DFT results

AgBiO2 (space group #15) | r²SCAN | directionally averaged hole effective mass (harmonic mean) 0.439 m_e
Ta2VTiSi4 (space group Pmm2) | WC | density of states within about 0.2 eV of the Fermi energy 0.471 states/eV per atom